Compound  Symmetry  Case  Method  Result
Fe3NiSi4  R3  at 2.5 GPa  DFT (PBEsol)  DOS near E_F (about ±0.2 eV) 0.499 states/eV per atom; DOS spin polarization near E_F -53.66 %; largest atomic spin magnetic moment 0.645 Bohr magnetons; E_MCA (positive: easy axis, negative: easy plane) -0.014 meV per atom; E_MCA/V (easy axis positive) -0.213 MJ/m³; local orbital moment on the most magnetic species 0.016 Bohr magnetons
MgPt2Al  P4/mmm  +1% uniaxial strain along [001]  DFT (LDA)  DOS near E_F (about ±0.2 eV) 0.284 states/eV per atom; mean Fermi speed 7.449 10⁵ m/s; total energy per atom referenced to zero strain 0.401 meV per atom; uniaxial normal stress (compression negative) 1.315 GPa
Tl2CuCl2Br2  I4/mmm  +2% biaxial strain in the (110) plane  DFT (r2SCAN)  DOS near E_F (about ±0.2 eV) 0.496 states/eV per atom; total energy per atom referenced to zero strain 3.249 meV per atom; mean biaxial stress (tension positive) 0.972 GPa
ThCr2Si2-type SmCo2P2  -  +0.8% uniaxial strain along [001]  BEEF-vdW  DOS near E_F (about ±0.2 eV) 1.658 states/eV per atom; DOS spin polarization near E_F 71.71 %; largest atomic spin magnetic moment 5.416 Bohr magnetons; total energy per atom referenced to zero strain 0.098 meV per atom; uniaxial normal stress (compression negative) 0.349 GPa
Ni4ZnGaN2  P-6m2  -  MS0  DOS near E_F (about ±0.2 eV) 0.595 states/eV per atom
NbZnI4  C2/m  on the lattice of NbCdI4  BEEF-vdW  DOS near E_F (about ±0.2 eV) 0.785 states/eV per atom
CoLa2MnO6  R-3  -  AM05  DOS near E_F (about ±0.2 eV) 0.545 states/eV per atom; DOS spin polarization near E_F -81.57 %; largest atomic spin magnetic moment 2.840 Bohr magnetons
Ag4Sn  R-3m  -  DFT (r2SCAN)  DOS near E_F (about ±0.2 eV) 0.260 states/eV per atom